First-principles data

Ta2FeB2 (P4/mbm), neutral B vacancy, 30-atom cell, from the pure elements
functional: DFT-PBEsol
formation energy E_f: 2.69 eV

trigonal Sn2AsTe (P-3m1), neutral Sn-site vacancy (VSn) (next to 6 As), relative to the pure elements, supercell of 36 atoms
functional: BEEF-vdW
remark: doubtful: it includes the strain energy of another functional's geometry
formation energy E_f: 0.69 eV